Calculated properties

r2SCAN+rVV10 run on (110) Cd3BeS4 surface (space group P-43m) finished: specific surface energy = 0.6 J/m^2
r²SCAN run on (015) Nb3B4 surface (space group Immm) finished: specific surface energy = 2.9 J/m^2